DFT results

Within rev-vdW-DF2//r2SCAN+rVV10, the reaction Mo(CO)6 → Mo(CO)5* + CO on amorphous SiO$_{2}$ with 4.1 Si-CH$_{3}$ groups/nm² (1.45 nm² periodic slab model) (remark: not checked against measurements; may include the release of crowding strain; one patch of a glass that a learned potential made; the slab may have a lower form) is found to have a reaction energy before product desorption, relative to the separated reactants of 0.61 eV, a ΔE, separated reactants → separated products of 0.79 eV and a reaction energy for desorption of the gaseous product of 0.18 eV.